Simulation summary

NaLi2YAs2 (P-3m1)
functional: DFT-PBEsol
E_f: -0.93 eV atom⁻¹

LaAuGa6 (P4/mmm)
functional: WC
E_f: -0.46 eV atom⁻¹

Ca3IrAl3Si2 (P-62m)
functional: SCAN
E_f: -0.62 eV atom⁻¹

MoCu2 (I4/mmm)
functional: LDA+SOC
remark: doubtful: it includes the strain energy of another functional's geometry
E_f: 0.18 eV atom⁻¹

TiSi2C3 (P63mc)
functional: DFT (r2SCAN)
E_f: -0.27 eV atom⁻¹

CuGeSiP3 (Cm)
functional: DFT (LDA)
remark: doubtful: it includes the strain energy of another functional's geometry
E_f: -0.17 eV atom⁻¹

Tl2SeBr6 (I4/m)
functional: r²SCAN+rVV10
remark: doubtful: it includes the strain energy of another functional's geometry
E_f: -0.75 eV atom⁻¹

Fr2LiScBr2Cl4 (I4/mmm)
functional: PET-MAD-S 1.6 (machine-learned potential)
E_f: -2.29 eV atom⁻¹

Rb4Au4SeS3 (Imm2)
functional: PET-OMAD-S (machine-learned potential)
E_f: -0.71 eV atom⁻¹

SrCo2As2 (I4/mmm)
functional: RPA@PBEsol
remark: doubtful: it includes the strain energy of another functional's geometry
E_f: -0.59 eV atom⁻¹

NiGeN2 (P63/mmc)
functional: DFT (LDA)
remark: doubtful: it includes the strain energy of another functional's geometry
E_f: 0.27 eV atom⁻¹

K2ScF5 (P4/mmm)
functional: DFT-PBEsol
E_f: -3.38 eV atom⁻¹